First-principles data

Calculations on Al8As3Sb5 (Pm) with WC yield a calculated maximum gap around the Fermi energy of 0.771 eV and a calculated E$_{gap}$ (HOMO-LUMO) of 0.771 eV.

Calculations on orthorhombic CaHfO3 (Pnma) with DFT-r2SCAN yield a calculated maximum gap around the Fermi energy of 5.044 eV and a calculated E$_{gap}$ (HOMO-LUMO) of 5.044 eV.

With DFT-r2SCAN, we obtain for Mg2ZrRh (P4mm) a density of states within about 0.2 eV of the Fermi energy of 0.657 states/eV per atom and a Fermi-surface average of v$_{F}$ of 2.993 10⁵ m/s.

Calculations on the (100) surface plane of KSmPdO$_{3}$ (C2/m) (6.3 Å thick) with DFT-r2SCAN (remark: doubtful: it includes the strain energy of another functional's geometry) yield a surface energy per unit area of 0.64 J/m².

Calculations on the point defect Na$_{Y}$ in α-YC$_{2}$ (on 1 of 8 sublattice sites) with DFT-r2SCAN yield a substitutional energy of 2.70 eV.

With DFT-r2SCAN, we obtain for the (110) surface plane of HfAuCuIn (F$\bar{4}$3m) (9.2 Å thick) a density of states within about 0.2 eV of the Fermi energy of 0.440 states/eV per atom.

With PET-OMat-S (machine-learned potential), we obtain for Cu$_{6}$Ru$_{6}$Nb$_{3}$Ir (P3m1) a V/N of 14.1 A^3/atom.

With HISS, we obtain for the (110) surface plane of Nb$_{2}$Rh$_{3}$Zn (P4/mmm) (4.1 Å thick) (remark: doubtful: it includes the strain energy of another functional's geometry) a surface energy per unit area of 2.17 J/m².

With PET-MAD-S 1.6+D3(BJ) (machine-learned potential), we obtain for MgCd3S2Te2 (Cm) (remark: without LO-TO splitting) a top zone-centre optical mode of 342 cm⁻¹.

With DFT-PBEsol, we obtain for the (100) surface plane of WPd$_{3}$ (I4/mmm) (5.8 Å thick) a surface energy per unit area of 2.55 J/m².

With DFT-r2SCAN, we obtain for Mg$_{2}$La$_{3}$Au$_{3}$Sn (Amm2) a density of states within about 0.2 eV of the Fermi energy of 0.576 states/eV per atom.

Calculations on N substituting for S in HfSTe (P21/m) (1 in 8) with r2SCAN+D3(BJ) (remark: doubtful) yield a substitutional energy of 0.75 eV.

With DFT-HSE06, we obtain for the (10$\bar{1}$0) surface plane of wurtzite LiBr (7.2 Å thick) a calculated E$_{g}$ of 6.12 eV. In experiments on bulk LiBr (rock salt, Fm-3m), the band gap is 7.6 eV (mostly low-temperature values).

With r2SCAN+D3(BJ)-ATM, we obtain for the (100) surface plane of Sc$_{2}$O (I4$_{1}$/amd) (10.9 Å thick) a density of states within about 0.2 eV of the Fermi energy of 0.710 states/eV per atom.

With PBEsol+D3, we obtain for La$_{2}$Zn$_{3}$Ag$_{5}$ (C2) (remark: doubtful: it includes the strain energy of another functional's geometry) an enthalpy of formation of -0.22 eV per atom.

With HSE03, we obtain for Sn substituting for Si in CaPtSi (P213) (1 in 16) a density of states within about 0.4 eV of the Fermi energy of 0.251 states/eV per atom.

With DFT-r2SCAN, we obtain for Sc3Ni3Li2ZnAl3 (Imm2) an average distance d$_{avg}$ from Li to the 8 nearest atoms of 2.654 Å.

Calculations on BaMgS$_{2}$ (Pnma) with rev-vdW-DF2 yield a calculated E$_{g}$ of 2.36 eV.

With DFT (LDA), we obtain for HfZrCl$_{4}$Br$_{4}$ (P2) (remark: doubtful: it includes the strain energy of another functional's geometry) a mixing enthalpy with respect to P2/c HfCl$_{2}$Br$_{2}$ and P2/c ZrCl$_{2}$Br$_{2}$ of -0.127 meV per atom.

Calculations on the (101) surface of Fe4Zn3 (I4/mmm) (8.6 Å film) with DFT-HSE06 (remark: doubtful: it includes the strain energy of another functional's geometry) yield a surface energy per unit area of 1.54 J/m².

With r2SCAN+rVV10, we obtain for ScAl$_{3}$N$_{4}$ (P$\bar{4}$3m) a mixing enthalpy with respect to F$\bar{4}$3m AlN and F$\bar{4}$3m ScN of 88.15 meV per atom.

Calculations on a neutral Al interstitial in BaSrAl4O8 (P-31m) (42-atom cell) with BEEF-vdW yield a total spin moment per cell of 1 μ_B and a maximum local spin moment of 0.124 μ_B.

Calculations on the point defect Hf$_{Ti}$ (site 2 of 4) in Ti$_{5}$NbC$_{3}$ (C2/m) (on 1 of 20 sublattice sites) with DFT-HSE06 yield a substitutional energy of 0.36 eV.

With HISS, we obtain for the (001) surface of Mo2VO6 (P42/mnm) (4.2 Å film) a calculated E$_{g}$ of 2.71 eV.

With DFT-r2SCAN, we obtain for a neutral Ga-on-Pt antisite (site 2 of 3) in La2ScPt4Ga3 (P-4m2) (30-atom cell) a density of states within about 0.4 eV of the Fermi energy of 0.626 states/eV per atom.

Calculations on the (100) surface plane of CsMgBi (P4/nmm) (7.5 Å thick) with DFT-HSE06 yield a CBM depth below vacuum of 2.60 eV.

With B3LYP, we obtain for the neutral point defect V$_{Ba}$ (site 2 of 2) in Ba$_{3}$In$_{2}$WO$_{9}$ (P$\bar{3}$m1) (45-atom simulation cell) a calculated maximum gap around the Fermi energy of 3.155 eV, a calculated E$_{gap}$ (HOMO-LUMO) of 1.003 eV, a total spin moment per cell of 2 μ_B and a maximum local spin moment of 0.475 μ_B.

With SCAN+rVV10, we obtain for a neutral Nb vacancy in LiAg2NbSe4 (P-42m) (32-atom cell) a calculated maximum gap around the Fermi energy of 0.642 eV and a calculated E$_{gap}$ (HOMO-LUMO) of 0.000 eV.

With DFT-r2SCAN, we obtain for BaPb$_{3}$ (R$\bar{3}$m) a unit-cell parameter a of 7.420 Å, a lattice parameter c of 25.80 Å, a density of 9.220 g/cm³, an average distance from each atom to its closest neighbor of 3.384 Å and a closest atom–atom distance of 3.189 Å. In experiments on BaPb3 (R-3m), a = 7.287, c = 25.77 Å (hR9) and the density is 9.62 g/cm³ (Mg3In type, single crystal, X-ray density, single-crystal X-ray diffraction).

With HISS, we obtain for a nanosheet of ZrS$_{2}$ an ionization energy of 7.58 eV.

Calculations on Ga$_{6}$S$_{6}$Te$_{2}$Se (C2/m) with r2SCAN+D3(BJ) yield a density of states within about 0.4 eV of the Fermi energy of 0.224 states/eV per atom.

Calculations on Ta$_{3}$Nb$_{5}$N$_{8}$ (P$\bar{6}$m2) with LAK yield a density of states within about 0.4 eV of the Fermi energy of 0.169 states/eV per atom.